Calculations on LaBiO2Te (I4mm) with DFT-PBEsol yield a ΘD (elastic) of 246.3 K.
Calculations on PdPtHfMg (F-43m, cubic) with PET-OMat-S (machine-learned potential) yield a V/N of 17 Å3/atom.